Computed values

At the RPBE//r2SCAN+rVV10 level, the reaction O-Ni(C5H5)* + HCOOH → O-Ni(O2CH)* + CpH (co-reactant's ligand exchange; following O-H* + NiCp2 → O-Ni(C5H5)* + CpH; the grafted Ni is bonded to one O of the surface) on α-cristobalite SiO2(101) with 4.9 single silanols per nm² (1.63 nm² cell) (remark: not checked against measurements) shows an adsorption energy before reaction (negative if bound) of -0.06 eV, a reaction energy from separated reactants to separated products of 0.77 eV, an energy change from the separated reactants to the separated products, at the energetically preferred site found of 0.46 eV, a ΔE_rxn from the separated reactants to the adsorbed products, prior to desorption of -0.02 eV and an energy of desorption of the gaseous product of 0.79 eV.

According to RPBE//r2SCAN+rVV10, the reaction AsH2C(CH3)3(g) → AsHC(CH3)3* + H* (dissociative adsorption; AsHC(CH3)3 goes to the Ga atom and H to the As atom) at the two atoms of one dimer (bare Ga and bare As) on clean GaAs(001)-c(4×4)α (the dimer is the middle one of its block, 1.28 nm² cell) (remark: not checked against measurements) has an adsorption energy before reaction (negative if bound) of -0.16 eV and a reaction energy from separated reactants to product of 0.09 eV.

At the r2SCAN+rVV10 level, the etch step (*Si)(*SiF)2SiF + NH3(g) → (*Si)(*SiF)2Si(NH2) + HF(g) (NH3 replacing F) on (110) surface of silicon with every outermost atom terminated by a single fluorine atom (simulation cell of 1.25 nm²) (remark: not checked against measurements) shows a reactant adsorption energy (negative if bound) of -0.74 eV, a reaction energy from separated reactants to separated products of 0.48 eV, a ΔE (separated reactants → adsorbed products) of 0.10 eV and a desorption energy E_des of the volatile product of 0.38 eV.

According to HSE06-D3(BJ)//r2SCAN+rVV10 with a ωB97M-V cluster correction, the reaction N-H* + In(acac)3 → N-In(acac)2* + Hacac (first ligand exchange) on β-Si3N4(0001) with respective NH2 and NH surface densities of 6.0 and 6.0 nm⁻² (in-plane supercell area of 1.50 nm²) (remark: not checked against measurements) has a reactant adsorption energy (negative if bound) of -1.46 eV, a reaction energy from separated reactants to separated products of 0.35 eV, an energy of the adsorbed products relative to the separated reactants, prior to desorption of -0.35 eV and a volatile by-product desorption energy of 0.70 eV.

According to HSE06-D3(BJ)//r2SCAN+rVV10 with a ωB97M-V cluster correction, the etch step (*Ge)2(*GeH)GeF + H2O(g) → (*Ge)2GeF(OH) + *GeH2 (H2O breaking the Ge-Ge dimer bond) on germanium (100) surface in the 2×1 reconstruction with one hydrogen atom at each end of every dimer (simulation cell of 1.28 nm²) (remark: not checked against measurements) has a reactant adsorption energy (negative if bound) of -0.42 eV.

At the RPBE//r2SCAN+rVV10 level, the etch step Cl2(g) → Cl (on a further Ge) + Cl (on a further Si), with the surface's Si-Ge parted (the first reaction of Cl2 near the Si-Ge dimer bond of (*Ge)2(*GeH)SiH) on Si0.5Ge0.5(100)-(2×1), with one H on each dimer atom (near the site: one Ge atom starts bonded to H at 1.54, Si at 2.40, Si at 2.41, Si at 2.44 Å, 1.22 nm² cell) (remark: not checked against measurements; one random arrangement of the alloy) shows an adsorption energy before reaction (negative if bound) of 0.10 eV and a reaction energy relative to the separated reactants of -2.41 eV.

At the HSE06-D3(BJ)//r2SCAN+rVV10 level, the ligand transfer F* + BCl3 → Cl* + BFCl2, which hands Cl to a top Sc atom (originally bonded to 5 F; already with 1 Cl in place of as many F) on ScF3(100) surface at its five-coordinated site (surface area of 1.62 nm² per cell) (remark: not checked against measurements) shows an adsorption energy before reaction (negative if bound) of -1.32 eV and an energy change of reaction at infinite separation of reactants and products, using the lowest-energy form of the surface found of -0.20 eV.

At the HSE06-D3(BJ)//r2SCAN+rVV10 level, the reaction SiH2Cl2(g) + H* → SiH2Cl* + HCl(g) (exchange with a surface group; the molecule's Cl atom bonds to the surface group's H atom, and the rest of the molecule stays on the surface) at a surface N atom on hydrogen-covered AlN(000-1) (3/4 of top-layer atoms capped by H, 1.00 nm² supercell) (remark: not checked against measurements) shows a reactant adsorption energy (negative if bound) of -1.88 eV, a reaction energy from separated reactants to separated products of -0.03 eV, an energy of the adsorbed products relative to the separated reactants, prior to desorption of -0.35 eV and a volatile by-product desorption energy of 0.32 eV.

At the RPBE//r2SCAN+rVV10 level, the ligand transfer O* + Hacnac → O-H* + acnac* (acnac = 4-iminopent-2-en-2-olate), which hands acnac to a top Sn atom (originally bonded to 5 O) on bare (110) surface of rutile SnO2 (surface area of 1.29 nm² per cell) (remark: not checked against measurements; sensitive to the slab's thickness) shows an adsorption energy before reaction (negative if bound) of -0.64 eV and a reaction energy relative to the separated reactants of -0.81 eV.

At the r2SCAN+rVV10 level, the ligand transfer Cl* + Hhfac → hfac* + HCl, which hands hfac to a top La atom (originally bonded to 8 Cl) on LaCl3(10-10) (1.96 nm² cell) (remark: not checked against measurements) shows an adsorption energy before reaction (negative if bound) of -0.98 eV, a reaction energy from the separated reactants to the separated products of -0.20 eV, a ΔE_rxn (separated reactants → adsorbed products, before desorption) of -0.44 eV and a ΔE_des of the gaseous product of 0.24 eV.

According to r2SCAN+rVV10, the ligand transfer F* + AlCl(CH3)2 → CH3* + AlFCl(CH3), which hands CH3 to a top Al atom (originally bonded to 2 O and 2 F; already with 1 CH3 in place of as many F) on (0001) surface of fluorinated α-Al2O3, 10.2 F atoms/nm² (surface area of 1.37 nm² per cell) (remark: not checked against measurements; the starting surface has a lower form) has an adsorption energy before reaction (negative if bound) of -1.69 eV and a ΔE_rxn (separated reactants → adsorbed products, before desorption) of -0.45 eV.

According to ωB97M-V//r2SCAN+rVV10, the ligand transfer F* + SOCl2 → Cl* + SOFCl, which hands Cl to a top Zn atom (originally bonded to 5 F) on ZnF2(110) (1.65 nm² cell) (remark: not checked against measurements) has an adsorption energy before reaction (negative if bound) of -0.97 eV, a reaction energy from the separated reactants to the separated products of -0.27 eV, a ΔE_rxn (separated reactants → adsorbed products, before desorption) of -0.49 eV, a ΔE_des of the gaseous product of 0.22 eV and an energy change of reaction at infinite separation of reactants and products, using the lowest-energy form of the surface found of -0.45 eV.

At the HSE06-D3(BJ)//r2SCAN+rVV10 level, the reaction PH2C(CH3)3(g) → PHC(CH3)3* + H* (dissociative adsorption; PHC(CH3)3 goes to the Al atom and H to the Sb atom) at two bonded surface atoms (bare Al and bare Sb) on bare AlSb(110) surface (A = 1.61 nm² per surface cell) (remark: not checked against measurements) shows an adsorption energy before reaction (negative if bound) of -1.61 eV and a reaction energy from separated reactants to product of -0.63 eV.

According to RPBE//r2SCAN+rVV10, the ligand transfer F* + SiF2Cl2 → Cl* + SiF3Cl, which hands Cl to a top Li atom (originally bonded to 5 F) on LiF(100) (1.18 nm² cell) (remark: not checked against measurements) has an adsorption energy before reaction (negative if bound) of 0.24 eV, a reaction energy from the separated reactants to the separated products of -0.02 eV, a ΔE_rxn (separated reactants → adsorbed products, before desorption) of 0.24 eV and a ΔE_des of the gaseous product of -0.26 eV.

At the rev-vdW-DF2//r2SCAN+rVV10 level, the reaction O-H* + ZnEt2 → O-ZnEt* + C2H6 (first ligand exchange) on hydroxylated monoclinic ZrO2(001), with 7.5 bridging OH per nm² (1.07 nm² cell) (remark: not checked against measurements) shows a reactant adsorption energy (negative if bound) of -0.84 eV, a reaction energy from separated reactants to separated products of -1.79 eV, an E_rxn at the preferred site among those considered (non-interacting reactants to non-interacting products) of -1.83 eV, an energy of the adsorbed products relative to the separated reactants, prior to desorption of -1.96 eV and a volatile by-product desorption energy of 0.17 eV.

At the rev-vdW-DF2//r2SCAN+rVV10 level, the reaction O-H* + Ti(OEt)4 → O-Ti(OEt)3* + EtOH (first ligand exchange) on anatase TiO2(001) surface hydroxylated with 4.7 singly coordinated (terminal) OH per nm² (A = 1.28 nm² per surface cell) (remark: not checked against measurements) shows an adsorption energy before reaction (negative if bound) of -1.66 eV and an energy change from the separated reactants to the separated products, at the energetically preferred site found of -1.26 eV.

According to r2SCAN+rVV10, the etch step CHF3(g) → CHF2 (on 2 Cu) + F (on 2 Cu) (CHF3 breaking its C-F bond) on clean Cu(110) (surface area of 1.08 nm² per cell) (remark: not checked against measurements) has an adsorption energy before reaction (negative if bound) of -0.27 eV and a reaction energy relative to the separated reactants of -0.67 eV.

At the r2SCAN+rVV10 level, the reaction O-H* + FeCp2 → O-Fe(C5H5)* + CpH (first ligand exchange) on hydroxylated monoclinic HfO2(-111), with 2.3 terminal OH and 2.3 bridging OH per nm² (1.31 nm² cell) (remark: not checked against measurements) shows an adsorption energy before reaction (negative if bound) of -0.86 eV, a reaction energy from separated reactants to separated products of 0.79 eV and an energy change from the separated reactants to the separated products, at the energetically preferred site found of 0.68 eV.